TiRhCuSn (F-43m) by DFT-HSE06 (remark: doubtful: the gap is so narrow that the bands may be inverted) => hole conductivity effective mass (directional harmonic mean) 0.603 m_e
monoclinic AgZnNbO<sub>4</sub> (C2, No. 5), C2 ordering by DFT-PBEsol (remark: doubtful) => hole conductivity effective mass (directional harmonic mean) 3.498 m_e